{"formula": "CuAlGeSe4", "sg": "I-4", "xc": "r2SCAN", "remark": "signs depend on the cell's orientation", "ions' part of the Pockels coefficient (r63) [pm/V]": -1.05, "ions' part of the Pockels coefficient (r41) [pm/V]": -0.57, "ions' part of the Pockels coefficient (r51) [pm/V]": 0.53, "ions' part of the Pockels coefficient (r13) [pm/V]": 0.03}
{"formula": "Zr2Cd", "sg": "I4/mmm", "xc": "r2SCAN", "phonon-limited resistivity at 300 K [μΩ cm]": 39.0}
{"formula": "Ag2InBS4", "sg": "I-4", "xc": "r2SCAN", "rms displacement along one axis at 0 K (Ag) [Å]": 0.054, "rms displacement along one axis at 0 K (In) [Å]": 0.042, "rms displacement along one axis at 0 K (B) [Å]": 0.060, "rms displacement along one axis at 0 K (S) [Å]": 0.052}
{"formula": "GaSiTe3", "sg": "P-31m", "case": "calculated at 300 K", "xc": "r2SCAN+rVV10", "median free path (heat carriers) [nm]": 24, "median speed (heat carriers) [km/s]": 1.9, "median lifetime (heat carriers) [ps]": 11}
{"formula": "La2GeI2", "sg": "P-3m1", "case": "holes", "xc": "HSE06 + spin-orbit coupling", "Seebeck coefficient at 300 K (doping 1e+18 per cm³) [μV/K]": 529, "Seebeck coefficient at 300 K (doping 1e+19 per cm³) [μV/K]": 336, "Seebeck coefficient at 300 K (doping 1e+20 per cm³) [μV/K]": 182, "Seebeck coefficient at 300 K (doping 1e+21 per cm³) [μV/K]": 142}
{"formula": "AlSnSbO6", "sg": "P-31c", "case": "calculated at 600 K", "xc": "r2SCAN", "median free path (heat carriers) [nm]": 36, "median speed (heat carriers) [km/s]": 3.8, "median lifetime (heat carriers) [ps]": 7.9}
{"formula": "PrZn3P3", "sg": "P63/mmc", "xc": "r2SCAN", "remark": "has imaginary modes; without LO-TO splitting", "top optical phonon [cm-1]": 351}
{"formula": "Hf5Te4", "sg": "I4/m", "xc": "r2SCAN", "mean linear thermal expansion (1000 K) [ppm/K]": 11.5, "mean linear thermal expansion (1300 K) [ppm/K]": 11.6}